{"formula": "amorphous Si₃N₄ with surface densities of 4.3 F per nm² and 4.3 NH per nm²", "case": "surface Si atom (bonded to 4 N, and to N of the adsorbate; 1.5 Å below the adsorbate-free surface's top heavy atom) beside intact adsorbed NH3, θ = 0.86 nm⁻²", "xc": "r2SCAN+rVV10", "remark": "one small patch, and a learned potential made the glass; the surface is metastable, as it has a lower form", "shortest Si–N bond length [Å]": 1.74, "distance from Si to its farthest bonded N neighbor [Å]": 1.87, "bond length between surface Si and adsorbate N [Å]": 2.01}